First-principles data

- tetragonal Cu₅AuGa₂ (I4/mmm): PET-OMAD-S (machine-learned potential) bulk modulus 132 GPa
- B2 ruthenium monosilicide: PBEsol volume 12.3 Å³ per atom
- Ta2CoAl3 (R-3m), +1% uniaxial strain along [11-20], other dimensions held: r2SCAN+rVV10 density of states within about 0.2 eV of the Fermi level 0.749 states/eV per atom, energy relative to the unstrained cell 1.533 meV/atom, uniaxial stress, positive in tension 3.321 GPa
- tetragonal BaWSe₄ (I4₁/a): PBEsol (remark: doubtful) mean electronic relative permittivity 7.638, long-wavelength refractive index (mean over directions) 2.764
- tetragonal ordered GaP₀.₇₅Sb₀.₂₅ (I4̄2m): GFN1-xTB (tight binding) volume 23.8 Å³ per atom
- rhombohedral MgInCu₃Ag (R3m): r2SCAN-L volume 15.8 Å³ per atom
- tetragonal CsKOsO₄ (I4̄), in the CsRbOsO₄ lattice: HISS+SOC theoretical smallest direct gap 3.313 eV
- triclinic AsF₄ (P1), at 4.5 gigapascals: vdW-DF-C09 theoretical smallest direct gap 4.209 eV
- CsAgMgTe2 (I-4m2), +3% uniaxial strain along [100]: PET-OMat-S (machine-learned potential) volume 35.3 Å³ per atom
- trigonal Fe₇Al₂ (P3̄m1), biaxially strained by +3.6% in the (0001) plane: MACE-MPA-0 (machine-learned potential) lowest optical phonon at the zone centre (negative if imaginary) 108.8 cm⁻¹
- trigonal Ba₃HfZrTiO₉ (P3m1), biaxially strained by +2% in the (0001) plane: HSE06 theoretical band gap 3.93 eV
- rhombohedral RbCd₄P₂As (R3̄m), biaxially strained by +0.5% in the (0001) plane: BEEF-vdW lowest optical phonon at the zone centre (negative if imaginary) 33.64 cm⁻¹
- orthorhombic ordered Si₀.₅Ge₀.₅ (Imm2), biaxially strained by -1.6% in the (001) plane: LDA volume 21.7 Å³ per atom
- monoclinic Na₂AcYS₄ (P2/m), at 6 gigapascals: PBEsol volume 21.8 Å³ per atom
- BaSr3O4 (Pm-3m), at 6 GPa: HSE06+BSE refractive index at 589 nm with excitons 2.021
- FeNi2Te4 (C2/m), +2% biaxial strain in the (001) plane: r2SCAN density of states within about 0.2 eV of the Fermi level 0.708 states/eV per atom, energy relative to the unstrained cell 7.693 meV/atom, mean in-plane stress, positive in tension 2.980 GPa
- Ti3NbPdPt (I4/mmm): GAM (remark: doubtful: the cell and its end members may not have kept one structure) energy of mixing from Ti3NbPd2 and Ti3NbPt2 in the P4/mmm structure -10.51 meV/atom
- rhombohedral ordered Ge₀.₇Si₀.₃ (R3m), biaxially strained by +0.8% in the (112̄0) plane: HSE06 theoretical smallest direct gap 1.169 eV, energy relative to the unstrained cell 1.642 meV/atom, mean in-plane stress, positive in tension 1.475 GPa
- hexagonal Ca₂Cu₂SiGe (P6̄m2): HSE06 (remark: doubtful: it relaxed to a cell whose proportions differ from the given one's by over 8%; without LO-TO splitting) top optical phonon 301 cm⁻¹
- rhombohedral B₂AsSb (R3m), biaxially strained by +0.8% in the (0001) plane: r2SCAN volume 16.2 Å³ per atom
- antifluorite dimagnesium carbide, (001) in-plane biaxial strain of +3%, no out-of-plane cell relaxation: vdW-DF3-opt1 energy relative to the unstrained cell 18.02 meV/atom, mean in-plane stress, positive in tension 7.535 GPa
- tetragonal CaCdSi (P4/nmm): PET-OMAD-S (machine-learned potential) shear modulus (Hill average) 34.59 GPa, Young's modulus (Hill average) 85.95 GPa, elastic constant C11 104.0 GPa, elastic constant C12 21.05 GPa, elastic constant C13 37.26 GPa, elastic constant C33 102.6 GPa
- tetragonal Ba₂SrNa (P4mm): HSE06 (remark: doubtful: it includes the strain energy of another functional's geometry) energy of formation 0.01 eV per atom
- monoclinic Zr₂CoSi₂ (C2/m), -3% axial strain in the [100] direction: rev-vdW-DF2 theoretical band gap 0.00 eV
- tetragonal AlZrIn₆ (P4/mmm): r2SCAN resistivity at 300 K 36.5 μΩ cm
- cubic ordered Mg₀.₂₅Zn₀.₇₅S (P4̄3m): PBEsol volume 20.0 Å³ per atom
- Nb3W2Mo2 (R-3m): r2SCAN lattice constant a 4.540 Å, lattice constant c 19.48 Å, density 12.01 g/cm³, mean distance to the nearest neighbour 2.757 Å
- monoclinic Mg₂ZnN₂ (C2/m): r2SCAN (remark: without LO-TO splitting) top optical phonon 687 cm⁻¹
- monoclinic Y₄In₃GaSe₂ (Pm): r2SCAN+SOC volume 25.1 Å³ per atom
- rhombohedral Rb₃TeO₃F₃ (R3): r2SCAN+D4 static permittivity 6.9
- monoclinic ZrScAg₂Ga₂ (C2/m): r2SCAN density of states within about 0.4 eV of the Fermi level 0.632 states/eV per atom, highest zone-centre vibration of the computed cell 241.6 cm⁻¹, energy of mixing from ScAgGa and ZrAgGa in the P63/mmc structure 2.555 meV/atom
- hcp aluminum, +1.6% axial strain in the [0001] direction: LDA (remark: without LO-TO splitting) top optical phonon 303 cm⁻¹